Computed values

oxygen vacancy occupied by two hydrogen atoms in low-density amorphous InGaZnO4 (4.75 g/cm³), averaged across sites by HSE06 (remark: a learned potential made the glass; not checked against measurements) -> lowest single-hop barrier (charge 0, H moves among the metals) 0.66 eV